First-principles data

GGA-PBE run on rhombohedral Ni3PSn2Cl (space group R3m) finished: heat of formation = -0.28 eV per atom
PBE+D3(BJ) run on trigonal TaWSSe3 (space group P3m1) finished: DOS near E_F (about ±0.2 eV) = 0.444 states/eV per atom
LDA run on NiCo2Si6 (space group P-3m1) (remark: doubtful: it includes the strain energy of another functional's geometry) finished: heat of formation = -0.59 eV per atom
GGA-PBE run on Pt6BiSb (space group I4mm) finished: heat of formation = -0.11 eV per atom
AM05 run on Ba2HfNbO6 (space group P4/mmm) finished: volume = 14.1 Å3/atom
PBE+D3(BJ) run on trigonal Nb2WMoS8 (space group P3m1) (remark: doubtful) finished: DOS near E_F (about ±0.4 eV) = 0.350 states/eV per atom
GGA-PBEsol run on cubic K2ScBO4 (space group F-43m) finished: computed smallest valence-to-conduction band gap at the same k-point = 2.925 eV
HSE03 run on monoclinic cuprous chromite (CuCrO2) (space group C2/m) finished: total magnetic moment per atom = 0.00 μ_B/atom